formula & case & method & remark & desorption energy of the gaseous product [eV] \\
\hline
amorphous SiO$_{2}$ with an OH coverage of 4.1 nm⁻² & etch step (*O)SiF3 + HCl(g) → *OH + SiClF3(g) (HCl breaking the last Si-O back bond; once the site has reacted with 2 HF), at a site where one Si atom starts bonded to F at 1.56, F at 1.57, F at 1.57, O at 1.60 Å, 1.45 nm² cell & HSE06-D3(BJ)//r2SCAN+rVV10 & not checked against measurements; a better way to the gas may need less; one patch of a glass that a learned potential made; one site of one small amorphous model; the surface is metastable, as it has a lower form & 0.40 \\
(2×1) Si(100) with Cl on every dimer atom, one each & etch step (*Ge)SiCl3 + *Ge-Cl → *Ge-*Ge + SiCl4(g) (SiCl4 leaving, with a neighbour's Cl; once the site has reacted with 2 Cl2; Ge in place of three of the site's Si neighbours), 1.18 nm² cell & HSE06-D3(BJ)//r2SCAN+rVV10 & r2SCAN+rVV10 missed its lab check on desorption; a better way to the gas may need less; includes the strain of a crowded layer; other bonds change too & 0.36 \\
β-Si$_{3}$N$_{4}$(0001) (θ_F = 6.0 nm⁻², θ_NH = 6.0 nm⁻²) & etch step (*N)SiF3 + *Si-F → *N-*Si + SiF4(g), where the two that stay were already bonded before the step (SiF4 leaving, with a neighbour's F; once the site has reacted with 2 HF), 1.50 nm² cell & rev-vdW-DF2//r2SCAN+rVV10 & r2SCAN+rVV10 missed its lab check on desorption; the product is barely a minimum & 0.33 \\
Cl-covered Si(001)-2×1 & reaction AsH3(g) + Cl* → AsH2* + HCl(g) (exchange with a surface group; the two bonds swap partners) at a surface Ge atom next to Ge, 2.36 nm² cell & rev-vdW-DF2//r2SCAN+rVV10 & not checked against measurements; includes a rearrangement after desorption & -0.21 \\
hydroxylated MgO(111), with 13.1 bridging OH per nm² & reaction OH* + aniline → NHPh* + H2O (surface group's replacement), 0.91 nm² cell & RPBE//r2SCAN+rVV10 & not checked against measurements; includes a rearrangement after desorption; the product isn't quite the equation's & -0.72 \\
hydroxylated m-HfO$_{2}$($\bar{1}$11) (2.3 terminal OH nm⁻², 2.3 bridging OH nm⁻²) & reaction O-H* + Ir(acac)3 → O-Ir(acac)2* + Hacac (first ligand exchange), 1.31 nm² cell & r2SCAN+rVV10 & not checked against measurements & 1.99 \\
a-Al$_{2}$O$_{3}$ (7.2 OH/nm²) after the reaction O-H* + Mo(NMe2)4 → O-Mo(NMe2)3* + HNMe2 & reaction Mo(NMe2)3* + H2 → MoH(NMe2)2* + HNMe2, 1.11 nm² cell & ωB97M-V//r2SCAN+rVV10 & not checked against measurements; one patch of a glass that a learned potential made; the path was followed in a higher electronic state; the precursor's own reaction is doubtful; the slab has a lower form & 1.60 \\